Simulation summary

MgO, oxygen monovacancy complexed with sodium on the magnesium site, charge 0, spin 1/2, about C4v symmetry, nucleus: O with 6 Mg at 2.09 to 2.11 Å, 6.33 Å from the atom with the most spin, mean of 4 alike
functional: PBEsol on HSE06 geometries
a_iso(¹⁷O): -1.99 MHz
electron–nuclear dipolar coupling constant T for ¹⁷O (A∥ = A_iso + 2T): -0.14 MHz
C_Q(¹⁷O): 0.09 MHz
Voronoi spin population of the atom: 0.001 electrons

the gas-phase insertion SiCl(CH3)3 + SiHCl → CH3Si(CH3)2SiHCl2
functional: PBE0-D3(BJ)//ωB97X-D3(BJ)
reaction enthalpy ΔH_r (298 K): -190.5 kJ mol⁻¹

hydroxylated wurtzite ZnO(10-10), with 3.0 terminal OH, 3.0 bridging OH and 3.0 H2O per nm², reaction O-H* + Si2Cl6 → O-Si(SiCl3)Cl2* + HCl (first ligand exchange; SiCl3 = trichlorosilyl), 1.34 nm² cell
functional: ωB97M-V//r2SCAN+rVV10
remark: r2SCAN+rVV10 missed its lab check on barriers; a barrierless path may exist; a lower path may exist
transition-state energy relative to the separated reactants: -0.39 eV
reverse reaction barrier measured from an intermediate: 0.86 eV
max(E_j − E_i) over all states i and later states j of the reaction path, including the desorbed state: 0.35 eV

β-Si3N4(10-10) with 4.5 NH2 and 4.5 NH per nm², after replacing 1.5 NH2 per nm² by Cl, reaction NH2(surface) + 1/2 Cl2(g) → Cl(surface) + 1/2 N2(g) + H2(g), surface unit cell of 1.32 nm²
functional: rev-vdW-DF2//r2SCAN+rVV10
remark: not checked against measurements
mean reaction energy between zero coverage and this coverage: -0.31 eV

TiO2(101) (anatase, clean surface), surface Ti atom (bonded to 5 O, and to N of the adsorbate; 0.7 Å below the adsorbate-free surface's top heavy atom; one of 2 alike) beside intact adsorbed SiMe2(NMe2)2, surface coverage 0.86 nm⁻²
functional: r2SCAN on r2SCAN+rVV10 geometries
remark: less sure, as electrons probably drifted into a level that the hole pulls down
atoms-in-molecules (AIM) charge on Ti with the core vacancy present and its charge counted: 2.06 e

zircon-type O4SiZr, phosphorus on the silicon site, charge -2, spin 1/2, about C1 symmetry, nucleus: O with 1 Si at 1.67 Å and 2 Zr at 2.12 to 2.14 Å, 2.72 Å from the atom with the most spin
functional: HSE06
remark: this charge is never the stable one
¹⁷O HFC principal value A_ii (lowest in magnitude): -15.3 MHz
intermediate-magnitude principal value of the ¹⁷O hyperfine tensor: -15.5 MHz
largest-magnitude principal value of the ¹⁷O hyperfine tensor: -20.6 MHz
A_iso^core(¹⁷O): 0.87 MHz

H atom transfer from adsorbed HCHO to the Si-terminated Mo5Si3(110) surface, leaving HCO*
functional: rev-vdW-DF2
length of the breaking C-H bond in the transition state: 1.68 Å
TS imaginary mode frequency with a frozen slab (absolute value): 939 cm-1
net atomic Bader charges summed over the adsorbate in the transition state: -1.68 e
ΔE_ZPE‡ for the forward reaction: -0.17 eV

(101)-oriented alpha-cristobalite SiO2 with 4.9 Q3 Si-OH surface sites per nm², band of the Si-O stretch of O bonded to Mg and Si (the lower in wavenumber of 2 such; one mode per cell) at the reacting site before the step Mg-O-H* + Hf(NMe2)4 → Mg-O-Hf(NMe2)3* + HNMe2 (earlier: MgCp2 binds at O-H and loses Cp as CpH, then H2O replaces the grafted group's Cp with OH, releasing CpH), 1.6 nm² supercell
functional: r2SCAN+rVV10
remark: such values missed their lab check in r2SCAN+rVV10; other bonds also changed, which the equation doesn't show
harmonic vibrational frequency: 1054 cm-1
harmonic vibrational frequency upon H-to-D isotopic substitution: 1053 cm-1

polar o-HfO2 with 6.25% of the cations replaced by La and 1.56% of the O sites left vacant as compensation, (001) film, -2% biaxial strain, Hf30La2O63 SQS cell, homogeneous polarization switching via the tetragonal phase
functional: r2SCAN+rVV10
remark: this method missed its lab check; the tetragonal structure is distorted; real films switch at far lower fields
intrinsic coercive field for forward switching, from the steepest slope of the energy path: 22.5 MV/cm
intrinsic coercive field from max. dE/dP along the path, backward switching: 9.8 MV/cm

Mo [Im-3m], Ru_Mo + H_i defect complex, supercell with 108 lattice sites
functional: PBEsol on rescaled r2SCAN geometries
remark: not checked against measurements
binding energy of the lowest-energy configuration found (positive = attractive): 0.126 eV

GaInO4Zn [R3m], iridium on the zinc site
functional: DD-RSH-CAM
ZPL energy for hole capture by the +2 charge state: 2.25 eV
lattice relaxation energy for hole capture by the +2 charge state: 1.31 eV
average phonon energy for hole capture in charge state +2: 68 meV
Huang–Rhys factor (lower bound) for hole capture in the +2 charge state: 19.1
crossing-point barrier for nonradiative multiphonon hole capture by the center in charge state +2: 0.17 eV
peak photon energy emitted if hole capture by the +2 charge state is radiative: 0.94 eV

amorphous Al2O3 on amorphous In3GaZn2O8, O vacancy with added N (charge +4; spin moment 1 μB; 6.9 Å into the amorphous In3GaZn2O8 from the interface; nearest its centre are N at 0.0 Å, O at 1.3 Å and O at 1.4 Å) in a stack
functional: PBEsol on HSE06 geometries
remark: atoms' shifts narrowly missed their lab check; one small model of the interface; includes a wider rearrangement of the stack; an unsure alignment; atoms move off their sites
defect-induced initial-state In 3d CLS of a single atom at 3.4 Å from the centre of the defect: 0.44 eV
defect-induced initial-state O 1s CLS of a single atom at 3.5 Å from the centre of the defect: 0.90 eV
defect-induced initial-state O 1s CLS of a single atom at 3.7 Å from the centre of the defect: 0.57 eV
defect-induced initial-state In 3d CLS of a single atom at 3.8 Å from the centre of the defect: 0.28 eV

cation-codoped polar orthorhombic HfO2 containing Al (6.25% of cation sites) and Mo (3.12% of cation sites), fully relaxed at zero stress, one Hf29Al2MoO64 special quasirandom structure, uniform switching path that exchanges the polar and spacer layers
functional: HSE06 on r2SCAN+rVV10 geometries
calculated band-gap energy (at the transition state): 3.43 eV

the transition state of the gas-phase protolysis SiBr2(OH)2 + H2O → SiBr(OH)3 + HBr, singlet path
functional: ωB97X-D3(BJ)
Si-Br distance (breaking bond): 2.77 Å
Mayer bond order (MBO) of the Si–Br bond being broken: 0.47
H-O distance (breaking bond): 1.05 Å
Mayer bond order (MBO) of the H–O bond being broken: 0.70
r_Si–O (forming bond): 1.79 Å
Mayer bond order of the developing silicon–oxygen bond: 0.82

tetragonal O3SrTi [I4/mcm], gold on the titanium site, charge -2, spin 1/2, about C1 symmetry, nucleus: Ti with 6 O at 1.81 to 2.03 Å, 3.92 Å from the atom with the most spin
functional: HSE06
remark: hardly checked against measurements for such a metal; this charge is never the stable one; some of the distortion may be the host's own
⁴⁷Ti hyperfine matrix eigenvalue with the smallest absolute value: -6.45 MHz
⁴⁷Ti hyperfine matrix eigenvalue with the second-largest absolute value: -6.68 MHz
principal titanium-47 hyperfine parameter of greatest magnitude: -10.0 MHz
core contribution to A_iso(⁴⁷Ti): 1.54 MHz

Ge, substitutional technetium atom, spin-polarized, total moment 1 μB at charge state 0 and 0 μB at charge state -1
functional: HSE06
remark: such energies were too low in their lab check
vertical PL energy, conduction band electron captured by the defect at q = 0: 0.63 eV
E_abs for electron photoemission to the conduction band from q = -1 (vertical): 0.75 eV
vertical excitation energy from the VBM to the defect level, initial charge state 0: 0.16 eV